Computed values

formula; symmetry; system; theory; remark; top zone-centre optical mode [1/cm]
1T-S2Ti; -; shear strain of +1.12% between the [11-20] and [1-100] directions; rVV10; without LO-TO splitting; 349
CdGeLi2Se2Te2; Fmm2, orthorhombic; biaxial ε∥ = +1%, (010) plane; HSE06 hybrid DFT; without LO-TO splitting; 343
Al3As3BSb; P3m1, trigonal; using the Al3BP3Sb cell parameters; DFT (PBEsol); without LO-TO splitting; 569
chalcopyrite As2SiZn; -; P = 1 GPa; r2SCAN meta-GGA; without LO-TO splitting; 402
FeRuSnZr; F-43m, cubic; [110] axis strained uniaxially by +2.4%; DFT (PBEsol); without LO-TO splitting; 225
Hg3SeTe2; I-4m2, tetragonal; [100] axis strained uniaxially by -1.5%; Stillinger-Weber (force field); without LO-TO splitting; 204
Y4MoAl3; I4/mmm; -; PET-OMat-S (machine-learned potential); without LO-TO splitting; 253
BaGe2LaRh2; P4mm, tetragonal; -; HSE06 hybrid DFT; "doubtful: it relaxed to a cell whose proportions differ from the given one's by over 8%; without LO-TO splitting"; 249